Calculated properties

Q: What does DFT (PBEsol) give for Ca2Ti2MnO8 (C2/m) (+2% biaxial strain in the (001) plane)?
A: The magnetic moment per atom is 0.23 Bohr magnetons per atom.

Q: What does vdW-DF2 give for FeAlF5 (Immm)?
A: The magnetic moment per atom is 0.57 Bohr magnetons per atom.

Task: estimate the DFT-LDA result for Fe2Co2Pd (I4mm) ((100) biaxial strain, ε = +1.5%).
Answer: magnetic moment per atom 1.74 Bohr magnetons per atom

Task: estimate the PBEsol+U result for Cu2CdSnO4 (P-3m1).
Answer: magnetic moment per atom 0.08 Bohr magnetons per atom

Q: What does r2SCAN meta-GGA give for SrFeNO2 (P4/mmm) (at 7.5 GPa)?
A: The magnetic moment per atom is 0.49 Bohr magnetons per atom.

Q: What does LAK give for HfCrN2 (P-6m2)?
A: The magnetic moment per atom is 0.53 Bohr magnetons per atom.

Task: estimate the DFT-LDA result for MoVS2Se2 (P-6m2) (+1.5% biaxial strain in the (0001) plane, other dimensions held).
Answer: magnetic moment per atom 0.10 Bohr magnetons per atom

Task: estimate the r2SCAN meta-GGA result for CoNi3O6 (Pm).
Answer: magnetic moment per atom 0.30 Bohr magnetons per atom

Q: What does LAK give for Mg2Co3Pt3C2 (P-4m2)?
A: The magnetic moment per atom is 0.54 Bohr magnetons per atom.

Q: What does DFT (PBE) give for MnFe2Ni9 (Cmmm)?
A: The magnetic moment per atom is 1.23 Bohr magnetons per atom.

Q: What does DFT (PBE) give for YbMn2Sb2 (P-3m1) (-3% biaxial strain in the (0001) plane)?
A: The magnetic moment per atom is 0.00 Bohr magnetons per atom.

Q: What does rSCAN give for La2CrAlO6 (R-3)?
A: The magnetic moment per atom is 0.30 Bohr magnetons per atom.